At the r²SCAN level, LiEuO2 (Pnma) (remark: the crystal is unstable) shows a reaction energy for loss of solid Li2O of -0.12 eV per formula unit.

At the r²SCAN level, the lithium protactinium oxide Li3PaO4 (I4/mmm) shows a reaction energy for loss of solid Li2O of 0.35 eV per formula unit.